Computed values

MACE-MPA-0 (machine-learned potential) run on AgLi2Br3 (C2/m, monoclinic) finished: formation energy from the elements = -1.2 eV per atom
DFT-PBE run on ZrHfH4 (C2/m, monoclinic) finished: formation energy from the elements = -0.5 eV per atom
DFT (LDA) run on tetragonal WSi2 (I4/mmm) (remark: doubtful: it includes the strain energy of another functional's geometry) finished: formation energy from the elements = -0.4 eV per atom [experiment: formation enthalpy -22.4 kcal/mol (298 K)]
DFT (r2SCAN) run on Mg3SSe2 (P3m1, trigonal) finished: formation energy from the elements = -1.5 eV per atom
PBE+D3(BJ) run on 1T-vanadium ditelluride (P-3m1, trigonal), freestanding sheet, 1 monolayer finished: formation energy from the elements = -0.2 eV per atom
PET-OMat-S (machine-learned potential) run on Al4CuIr (I422, tetragonal) finished: formation energy from the elements = -0.4 eV per atom
rev-vdW-DF2 run on MoTaS2Se2 (Pm, monoclinic) (remark: doubtful: it includes the strain energy of another functional's geometry) finished: formation energy from the elements = -0.9 eV per atom
MACE-MPA-0+D3(BJ) (machine-learned potential) run on Al2InScN4 (Pm, monoclinic) finished: formation energy from the elements = -1.2 eV per atom